| Crystal | Space group | Theory | Result |
|---|---|---|---|
| CoGe7 | P4/mmm | DFT (r2SCAN) | density 6.63 g/cc; energy above the lowest-energy combination of other phases 329 meV per atom; energy of cohesion 3.68 eV atom⁻¹; total DOS at the Fermi energy 0.34 per eV per atom |
| Fe2ZrS7 | Amm2 | r2SCAN+rVV10 | density 3.25 g/cc; energy above the lowest-energy combination of other phases 223 meV per atom; energy of cohesion 4.43 eV atom⁻¹ |
| Li6TiSi | P4/mbm | DFT (r2SCAN) | density 1.25 g/cc; energy above the lowest-energy combination of other phases 82 meV per atom; energy of cohesion 2.49 eV atom⁻¹; total DOS at the Fermi energy 0.51 per eV per atom |
| Ir3BSb | P21/m | r2SCAN+rVV10 | density 15.38 g/cc; energy above the lowest-energy combination of other phases 137 meV per atom; energy of cohesion 6.48 eV atom⁻¹; total DOS at the Fermi energy 0.47 per eV per atom |
| SrZnAl2S5 | P212121 | DFT (r2SCAN) | density 2.97 g/cc; energy above the lowest-energy combination of other phases 103 meV per atom; energy of cohesion 4.24 eV atom⁻¹ |
| Sr3RuSb3 | P-6m2 | DFT (r2SCAN) | density 5.38 g/cc; energy above the lowest-energy combination of other phases 299 meV per atom; energy of cohesion 3.46 eV atom⁻¹; total DOS at the Fermi energy 0.43 per eV per atom |
| YMo4N5 | C2/m | DFT (r2SCAN) | density 8.24 g/cc; energy above the lowest-energy combination of other phases 283 meV per atom; energy of cohesion 5.63 eV atom⁻¹; total DOS at the Fermi energy 0.35 per eV per atom |
| LuCuTe2 | R-3m | r2SCAN+rVV10 | density 8.08 g/cc; energy above the lowest-energy combination of other phases 192 meV per atom; energy of cohesion 4.23 eV atom⁻¹ |
| GaAlAsP | R3m | DFT (r2SCAN) | density 3.90 g/cc; energy above the lowest-energy combination of other phases 32 meV per atom; energy of cohesion 3.74 eV atom⁻¹ |
| Zn2Ga2O5 | I4/mmm | DFT (r2SCAN) | density 5.42 g/cc; energy above the lowest-energy combination of other phases 254 meV per atom; energy of cohesion 4.21 eV atom⁻¹ |
| Rb2FeAl3 | Pmma | DFT (r2SCAN) | density 2.43 g/cc; energy above the lowest-energy combination of other phases 134 meV per atom; energy of cohesion 2.84 eV atom⁻¹; total DOS at the Fermi energy 0.48 per eV per atom |
| ordered Ga0.6Al0.4N | P63mc | DFT (r2SCAN) | density 5.03 g/cc; energy above the lowest-energy combination of other phases 7 meV per atom; energy of cohesion 5.00 eV atom⁻¹ |
| CaMnO(SeO3) | P-1 | r2SCAN+U | density 3.85 g/cc; energy above the lowest-energy combination of other phases 110 meV per atom |
| K10MgSc8GeS20 | P2/m | hybrid DFT (HSE06) | density 2.70 g/cc; energy above the lowest-energy combination of other phases 56 meV per atom |
| Ag2CuF6 | P2/m | DFT (r2SCAN) | density 5.10 g/cc; energy above the lowest-energy combination of other phases 68 meV per atom; energy of cohesion 3.10 eV atom⁻¹ |
| Cu2RhTiO6 | Ibca | DFT (r2SCAN) | density 5.97 g/cc; energy above the lowest-energy combination of other phases 76 meV per atom; energy of cohesion 5.01 eV atom⁻¹ |